According to r²SCAN with HSE06 band edges, Cl_O in monoclinic distrontium divanadate in C2/m (Wyckoff 2c, x = 0, y = 0, z = 0.5) (remark: further charges may be stable) has a (0/+) charge transition level above the VBM of 3.61 eV and a (0/+) charge transition level below the CBM of 1.28 eV.
According to hybrid DFT (HSE06), B1 rubidium fluoride (210) (top layer RbF, then RbF, from the bulk band edges) has an ionisation energy of 7.3 eV.